DFT results

GGA-PBEsol run on K3LuBrCl5 (P1) finished: θ_D from the mean sound velocity = 156.6 K
MACE-MPA-0 (machine-learned potential) run on AgBO2 (C2/m) finished: ΔH_f = -1.62 eV per atom
r2SCAN+D3(BJ) run on Sn3S2Se4 (P3m1), +1% uniaxial strain along [0001], other dimensions held (remark: without LO-TO splitting) finished: top zone-centre optical mode = 325 cm^-1
HSE06+D3(BJ) run on CdI2-type silicon disulfide, +1.5% uniaxial strain along [11-20] finished: lowest zone-center optical phonon frequency (negative if imaginary) = 248.1 cm^-1
PET-OMat-S (machine-learned potential) run on Ni5GeSn (P4/mmm) (remark: without LO-TO splitting) finished: top zone-centre optical mode = 277 cm^-1
r2SCAN+rVV10 run on K4CdAsP (R3m) finished: ΔH_f = -0.49 eV per atom
PET-OMAD-S (machine-learned potential) run on BaGaSb (P3m1) finished: mean atomic volume = 31.1 Å^3/atom
HSE06 run on Ca3Ir2Au (P4/mmm) (remark: doubtful) finished: mean density of states in a window of roughly ±0.2 eV centred on E_F = 0.234 states/eV per atom